{"formula": "a-InGaZnO4 (low density, 5.53 g/cc)", "case": "O atom (bonded to 3 In at 2.06 to 2.20 Å), non-defective cell, melt-quench realization 1", "xc": "r2SCAN meta-GGA", "remark": "such values missed their lab check; a learned potential made the glass", "¹⁷O NMR quadrupolar coupling parameter C_Q [MHz]": -3.32, "EFG asymmetry parameter η": 0.57}
{"formula": "amorphous In-Ga-Zn oxide (In:Ga:Zn = 2:2:1)", "case": "O atom (neighbours Ga at 1.83 Å (which has 4 O), Ga at 1.87 Å (4 O), In at 2.32 Å (6 O)), defect-free, quenched sample 1", "xc": "HSE06 ΔSCF on r2SCAN geometries", "remark": "not checked against measurements; a learned potential made the glass", "XPS chemical shift ΔE_b of the O 1s level relative to its mean in the defect-free film [eV]": 0.01}
{"formula": "gas-phase Pt(CO)2(OH2) fragmentation yielding Pt(CO)(OH2) and CO", "xc": "PBE0-D3(BJ)//ωB97X-D3(BJ)", "remark": "not checked against measurements", "bond cleavage energy at 0 K [eV]": 1.09}
{"formula": "O2 interstitial in amorphous Ga-Zn oxide with a cation ratio of Ga:Zn = 1:5", "case": "adjacent to a void, where the 0 charge state is a spin-triplet O2 molecule with one O coordinated to no cation and the other to Zn at 2.47 Å, Fermi energy at the conduction band edge, with respect to gaseous O2", "xc": "HISS", "remark": "a learned potential made the glass; not checked against measurements, and a related check on crystals missed; without dispersion; one site in one model; includes a lasting rearrangement of the glass", "defect formation energy E^f[X^q] for q = -2 [eV]": -1.84}
{"formula": "Li-Hf co-doped wurtzite GaN with 12.5% Li and 25% Hf on the cation sites", "case": "0 GPa, Ga30Hf12Li6N48 quasirandom supercell, single configuration", "xc": "HSE06 hybrid DFT", "remark": "not checked against measurements", "thickness-mode electromechanical coupling coefficient kt² [%]": 23.8}
{"formula": "gas-phase reaction [Mo(NH2)5]2 → 2 Mo(NH2)5", "xc": "ωB97M(2)//PBE0-D3(BJ)", "remark": "not checked against measurements; a ground state's spin is unsure", "dissociation enthalpy at 298 K [kJ/mol]": 64.6}
{"formula": "C15 LaPt2", "sg": "Fd-3m", "case": "r2SCAN structure", "xc": "HSE06 + Boltzmann transport with a constant mean free path", "remark": "the same calculation in r2SCAN missed its lab check", "single-band carrier concentration at 295 K from the absolute value of the mean R_H [×10²² cm⁻³]": 0.302, "μ_H/λ at 295 K (mean free path λ in nm) [cm² V⁻¹ s⁻¹]": 7.57}
{"formula": "Ti–O bond cleavage in Ti(OH)3-OTi(OH)3 (a cluster model of TiO2) by NH3 in aqueous solution", "case": "3 additional explicit water molecules, 1 M etchant, pathway in which the metal first binds the incoming group", "xc": "LC-ωPBE-D3(BJ)/SMD//B3LYP-D4", "remark": "this method missed its lab check; includes the metal's uptake of water; the metal may hold too few waters; forms with a further bridge, which can be much lower, were left out", "Gibbs free energy of the product complex relative to the separated reactants at 25 °C [kJ/mol]": 36.3}
{"formula": "monoclinic (P21/c) ZrO2 with Gd on 3.12% of the cation sites and Ta on 3.12% of the cation sites", "case": "stress-free, one quasi-random Zr30GdTaO64 cell", "xc": "r2SCAN+rVV10", "remark": "not checked against measurements", "energy relative to the polar orthorhombic Pca2_1 phase [meV per formula unit]": -30.3}
{"formula": "bare NiSi(010), in the setting Pnma, whose b is the shortest axis", "case": "Cl atom (in C2H6ClSi; bonded to Si, and to Ni of the surface) of reacted SiMe2Cl2 (split into C2H6ClSi (on Ni and Si) and Cl (on Si)), coverage 0.89 per nm²", "xc": "r2SCAN ΔSCF on r2SCAN+rVV10 geometries", "remark": "not checked against measurements; the thin slab distorts; the surface is metastable, as it has a lower form; other products may be lower", "core-level Cl 2p3/2 binding-energy shift (relative to Cl bonded to Si in gaseous SiMe2Cl2, after adding the adsorbate-free surface's work function) [eV]": -1.71, "initial-state part of the Cl 2p3/2 shift (relative to Cl bonded to Si in gaseous SiMe2Cl2, after adding the adsorbate-free surface's work function) [eV]": 0.76, "final-state (screening) part of the Cl 2p3/2 shift (relative to Cl bonded to Si in gaseous SiMe2Cl2, after adding the adsorbate-free surface's work function) [eV]": -2.47}
{"formula": "O interstitial in amorphous In-Zn-O (In:Zn = 5:1)", "case": "charge -2, as an oxide ion, with O bonded to Zn at 2.08 Å, In at 2.13 Å, In at 2.16 Å, In at 2.20 Å", "xc": "r2SCAN meta-GGA", "remark": "a learned potential made the glass", "highest local vibrational mode frequency of the defect (harmonic, frozen host) [cm-1]": 519, "Bader effective charge of that O [e]": -1.29}
{"formula": "OH-terminated amorphous SiO2 (4.1 groups/nm²) with Mo(CO)5* from Mo(CO)6 adsorption (CO given off as the byproduct)", "case": "H2 adsorbed, in-plane cell area 1.45 nm²", "xc": "ωB97M-V//r2SCAN+rVV10", "remark": "not checked against measurements; one patch of a glass that a learned potential made; the slab has a lower form", "molecular adsorption energy, E(surface + molecule) − E(surface) − E(molecule) [eV]": -0.05}
{"formula": "stepped Si(001)-(2×1) with nonrebonded SB steps, H-terminated except at the reaction site", "case": "reaction BCl3(g) → BCl2* + Cl* (dissociative adsorption) at two neighbouring atoms of a step's edge (bare Si and bare Si), in-plane supercell area 4.73 nm²", "xc": "RPBE//r2SCAN+rVV10", "remark": "not checked against measurements", "adsorption energy of the reactant before it reacts (negative values mean binding) [eV]": 0.34, "product energy referenced to the separated reactants [eV]": -1.33}
{"formula": "subsurface interstitial F under the Al/Ir-terminated IrAl(110) surface", "case": "the most weakly bound atom of an adsorbed layer of 9.8 F atoms/nm² (5 per cell), with the others left on the surface, most stable site 2.15 to 4.3 Å deep", "xc": "rev-vdW-DF2", "remark": "the layer reconstructs the surface, and other reconstructions may be lower; a whole plane shifted sideways, so it may depend on the slab's size; metastable, as a structure with a displaced host atom lies over 1 eV lower", "F vib. freq. (fixed host, min. of 3 modes) [cm-1]": 237, "F vib. freq. (fixed host, 2nd highest of 3 modes) [cm-1]": 247, "F vibrational frequency (highest of three modes, frozen lattice) [cm-1]": 395}
{"formula": "gas-phase ligand exchange Ir(acac)(CO)2 + AlCl3 → IrCl(CO)2 + Al(acac)Cl2", "case": "acac: acetylacetonate", "xc": "r2SCAN-D4//ωB97X-D3(BJ)", "remark": "not checked against measurements", "TS enthalpy at 298 K relative to separated reactants (singlet pathway, step 2 of 2) [kJ/mol]": -125.1}
{"formula": "clean GaN(10-10) with its in-plane lattice constants changed by −3.0%", "case": "neutral O atom on N's site, in-plane supercell area 1.24 nm²", "xc": "r2SCAN+rVV10", "remark": "the dopant has lost some of that site's bonds; the reference has a trapped carrier, so it depends on that one's depth", "⟨d(O–host)⟩ for O in atomic layer 3 [Å]": 1.92}
{"formula": "GaN(0001) with 3/4 ML OH and 1/4 ML H2O on the top-layer Ga atoms", "case": "reaction O-H* + SiMe3(NMe2) → O-SiMe3* + HNMe2 (SiMe3(NMe2) = (dimethylamino)trimethylsilane), 1.05 nm² periodic slab, gas held at 10 Pa", "xc": "transition-state theory on r2SCAN+rVV10", "remark": "this method missed its lab check on sticking probabilities; the polar slab has an unscreened field; the saddle may be that of another motion; the slab has a lower form; with estimated vibrations", "log10(r_net / s⁻¹) per site at 150 °C, competing reactions neglected": -14.1, "log10(r_net / s⁻¹) per site at 250 °C, competing reactions neglected": -12.3, "log10(r_net / s⁻¹) per site at 350 °C, competing reactions neglected": -11.1, "log10(r_net / s⁻¹) per site at 450 °C, competing reactions neglected": -10.3}
{"formula": "wurtzite Al0.75Sc0.25N with Ga on 8.33% of the cation sites", "case": "(0001) film at -1% biaxial strain, one quasi-random Al32Sc12Ga4N48 cell, uniform polarization reversal through the layered hexagonal structure", "xc": "r2SCAN+rVV10", "P_s along c (ΔP/2) [μC cm⁻²]": 123.9, "average anion displacement relative to the cations [Å]": 1.168, "effective charge of an anion over its travel [e]": -2.97}
{"formula": "interstitial N at the coincidence interface of Al-terminated θ-CuAl2(001) with TiN(001)", "case": "one solute atom per 0.72 nm², matched at 1:4 surface cells, rotated by 0°, TiN strained by 0.3% and 0.3%", "xc": "r2SCAN meta-GGA", "remark": "not checked against measurements; an idealized interface, with no sites tried inside the TiN", "energy of the solute at its most stable segregation site minus that at an interstitial site in bulk CuAl2 [eV]": 0.03}
{"formula": "RuF(CO)4⁻ formation by electron attachment to gas-phase RuF2(CO)4 with loss of a neutral fluorine atom", "xc": "r2SCAN-D4//ωB97X-D3(BJ)", "remark": "not checked against measurements", "0 K thermochemical threshold energy [eV]": 1.19}
{"formula": "bare tetragonal W2N(001), of the β-Mo2N type", "case": "reaction H2 → H* + H* (with one H going to the surface's N), 1.46 nm² periodic slab, gas held at 10 Pa", "xc": "transition-state theory on optB88-vdW//r2SCAN+rVV10", "remark": "r2SCAN+rVV10 missed its lab check on barriers; its electronic state is in doubt; the adsorbed molecule has a nearly broken bond; the slab has a lower form; with estimated vibrations", "log10 of the rate constant from the adsorbed state in s⁻¹ at 250 °C": 1.0}
{"formula": "wurtzite Al0.75Sc0.25N with Y on 12.5% of the cation sites", "case": "stress-free, one quasi-random Al30Sc12Y6N48 cell, single domain", "xc": "HSE06 hybrid DFT", "remark": "the same calculation in r2SCAN+rVV10 missed its lab check", "d33 piezoelectric coefficient [pm/V]": 24.5, "d31 piezoelectric coefficient [pm/V]": -9.1, "d15 piezoelectric coefficient [pm/V]": -2.7, "effective piezoelectric coefficient d33,f of a clamped film along c [pm/V]": 12.86}
{"formula": "gaseous SiFBr3", "case": "name: tribromofluorosilane", "xc": "binary-encounter-Bethe (BEB) theory on Hartree-Fock orbitals with an ωB97M-V threshold", "remark": "not checked against measurements", "peak electron-impact TICS [Å²]": 14.0, "peak position of the electron-impact ionization cross section [eV]": 69}
{"formula": "isolated neutral Si–Fe diatomic system", "case": "lowest unrestricted SCF solution located", "xc": "scalar-relativistic r2SCAN", "expectation value of the total spin-squared operator S² at r = 1.8 Å": 2.60, "expectation value of the total spin-squared operator S² at r = 2 Å": 3.00}
{"formula": "interstitial B at the Σ3 (111)[1-10] symmetric tilt grain boundary in CsCl-type RuAl", "case": "1.62 solute atoms per nm²", "xc": "LAK + Landauer transport", "remark": "the same calculation in r2SCAN missed its lab check on pure metals' clean boundaries; the solute changed the boundary's structure; may not be converged", "solute-induced increase in specific grain boundary resistance [fΩ m²]": 0.3, "specific resistance [fΩ m²]": 1.83, "mean electron reflectivity [%]": 71.7, "G/A (Landauer) [×10¹⁵ S/m²]": 0.3914}
{"formula": "HfO2 (amorphous)", "case": "one H2 molecule, single-cell bottleneck in a ring containing 4 hafnium and 4 oxygen atoms, center-to-nearest-atom distance 1.61 Å in the pristine glass, closest approach 1.82 Å between H and O", "xc": "r2SCAN+rVV10", "remark": "a learned potential made the glass; for the intact gas, which may also react with the glass", "jump distance [Å]": 2.6, "largest net atomic displacement in the glass network on barrier crossing [Å]": 0.5, "migration energy E_m for that individual jump from its shallower side, computed with coarser settings [eV]": 0.06, "E_TS − E(deeper site) for that single hop at coarser settings [eV]": 1.05}
{"formula": "H-terminated Si dangling bond (Si2O≡Si-H) near the HfO2/Si(001) interface", "case": "top interface HfO2/Si(001), no. 1, 0.5 Å on the Si side", "xc": "HSE06 hybrid DFT", "remark": "one site in one model; shallow levels aren't counted; a lower structure may be missing", "thermodynamically stable charge state across the entire band gap of Si [e]": 0.00}
{"formula": "amorphous mixed oxide of indium, gallium and zinc in the atomic proportions 1:4:1", "case": "In atom (bonded to 5 O; 4.00 Å from the defect) at an O vacancy (charge 0; the missing O was bonded to 3 Ga; nearest metals Ga at 1.4 Å, Ga at 1.6 Å, Ga at 2.1 Å, Ga at 2.8 Å and Ga at 3.4 Å)", "xc": "LAK on r2SCAN geometries", "remark": "such values missed their lab check, which had only other elements; a learned potential made the glass", "C_Q (e²qQ/h) of ¹¹⁵In [MHz]": -274}
{"formula": "2H-MoSe2", "case": "Zn_Mo defect", "xc": "r2SCAN+rVV10 with HSE06 band edges", "highest thermodynamically stable charge state [e]": 1, "minimum stable charge state [e]": -2}
{"formula": "tetragonal CaNi2Si2", "sg": "I4/mmm", "case": "cell and coordinates from the r²SCAN meta-GGA", "xc": "PBEsol + Boltzmann transport with a constant relaxation time", "remark": "the same calculation in r2SCAN missed its lab check on Hall coefficients for a constant mean free path", "ordinary Hall effect (OHE) coefficient in a weak a-axis magnetic field at 295 K (negative for electrons) [×10⁻¹⁰ m³/C]": 1.04, "normal Hall coefficient at 295 K in a weak magnetic field parallel to c (negative for n-type conduction) [×10⁻¹⁰ m³/C]": 0.484, "direction-averaged initial slope dρ_H/dB of the ordinary Hall resistivity at 295 K (negative if electron-like) [×10⁻¹⁰ m³/C]": 0.852}
{"formula": "gas-phase dissociative electron attachment e⁻ + SnF4(NCMe) → SnF3(NCMe)⁻ (as loosely held pieces) + F", "case": "NCMe: acetonitrile", "xc": "r2SCAN-D4//ωB97X-D3(BJ)", "remark": "not checked against measurements", "0 K thermochemical threshold energy [eV]": 0.61}
{"formula": "h-BN-like GaN with 8.33% Gd substitution on the cation sublattice, layers constrained to be planar", "case": "0 GPa, Ga44Gd4N48 quasirandom supercell, single configuration", "xc": "r2SCAN+rVV10", "effective coordination number of Ga": 3.6, "average bond length l_av of Ga [Å]": 1.953, "effective coordination number of Gd": 4.6, "average bond length l_av of Gd [Å]": 2.253, "effective coordination number of N": 3.5, "average bond length l_av of N [Å]": 1.960}